Formula; Space group; System; Functional; Remark; Calculated bandgap energy [eV]
Sc4Te3Se3; C2, No. 5; -; OFR2; -; 0.81
LaFe; R-3m, No. 166; (11-20) face, 5.9 Å thick layer; DFT-r2SCAN; -; 0.00
HfNiSi2; P4/nmm, No. 129; (100) face, 11.0 Å thick layer; DFT-r2SCAN; -; 0.00
Ti3TaNb2GeSi2; Amm2, No. 38; -; DFT-PBEsol; -; 0.00
YMnFeSi2; I-4m2, No. 119; (100) face, 7.7 Å thick layer; PBEsol+DMFT; -; 0.00
VAlO3; P21/m, No. 11; (100) face, 14.7 Å thick layer; DFT-PBEsol; not the ground state; 0.00
Li2RaGeSe4; I-42m, No. 121; -; DFT-HSE06; -; 2.45
Sc4CoCu3; P4/mmm, No. 123; -; DFT-HSE06; -; 0.00
Ba3Au4; Immm; (100) surface, 10.9 Å film; r²SCAN+D3(BJ); -; 0.00
BeZn3Se2S2; Cmm2, No. 35; -; DFT-HSE06; -; 3.20
W2Se3Te; P2/m, No. 10; two-dimensional crystal, number of layers: 1; r²SCAN+D3(BJ)-ATM; -; 1.54
BaIr2As2; I4/mmm, No. 139; (100) face, 4.0 Å thick layer; DFT-HSE06; -; 0.00
FeMn4CoPt4; Amm2, No. 38; -; DFT-PBEsol; -; 0.00
B4NP2As; Cm, No. 8; -; DFT-PBEsol; -; 0.00
Au8Ag3Al2; Cmmm, No. 65; (010) face, 7.5 Å thick layer; HSE12; -; 0.00
NbVO5; P21/m, No. 11; -; HISS; -; 4.26
In4P2AsSb; P3m1, No. 156; (11-20) face, 10.7 Å thick layer; DFT-PBEsol; -; 0.80
SrTeO4; P2/c, No. 13; (010) face, 6.0 Å thick layer; TASK; -; 3.49
In6AlGaPtO8; F-43m, No. 216; -; DFT-r2SCAN; -; 1.17
Cs2Tl2Te2Se; P-1, No. 2; -; DFT-HSE06; -; 0.00
Ga5NPAs3; Imm2, No. 44; (100) face, 7.6 Å thick layer; DFT-HSE06; -; 0.87
HfZr2S2Se4; Cm; -; HSE06+D3(BJ); -; 1.20
Ba4Mg5Y; -; (110) film, about 12 Å thick (on the ordered crystal's own axes); DFT-HSE06; -; 0.00
Pd6Sn2Si; P-62m; (10-10) surface, 18.0 Å film; vdW-DF-cx; -; 0.00
RbLiBr2; Immm, No. 71; (001) face, 7.7 Å thick layer; HSE12s; -; 4.99
Li2Y2I5Br3; Cm, No. 8; -; DD-PBE0; -; 4.16
Mg2Ag3In; P-3m1; (11-20) surface, 9.4 Å film; r²SCAN+D3(BJ)-ATM; -; 0.00
La2NiCuGe2; P-6m2, No. 187; (11-20) face, 4.2 Å thick layer; DFT-r2SCAN; -; 0.00
RhIn2; Fm-3m; (111) surface, 7.2 Å film; HISS; -; 0.00
MgCdTeS; Cm; -; DFT (LDA); -; 1.04
La3Zn2; I4/mmm; (101) surface, 11.0 Å film; DFT-r2SCAN; -; 0.00
Nb2WTiC4; R3m, No. 160; (11-20) face, 7.7 Å thick layer; DFT-HSE06; -; 0.00